Calculated properties

At the N12 level, Cd2Hg3STe4 (Cm) (-2.4% uniaxial strain along [010], other dimensions held) (remark: without LO-TO splitting) shows a highest zone-center phonon frequency of 256 cm-1.

At the r2SCAN level, Sn$_3$PbS$_3$Se (Pmmm) shows a mean distance from Sn to its 6 nearest neighbours of 2.941 Å.